Compound	Space group	Case	Theory	Remark	Density of states within about 0.2 eV of the Fermi level [states/eV per atom]
LaRhSi	P213	(001) surface, 9.5 Å film	HSE12s+SOC	-	0.612
TaV₂Fe₃	P4/mmm	(110) surface plane, film 9.9 angstroms in thickness	r²SCAN+rVV10	-	0.679
TaVMoC2	R3m	(11-20) surface, 7.6 Å film	N12	-	0.747
TiMo₂RuN₄	P3̄m1	(112̄0) surface plane, film 7.1 angstroms in thickness	GAM	doubtful: the average over energy may be far from the value at the Fermi level itself, and can even change the other way	0.683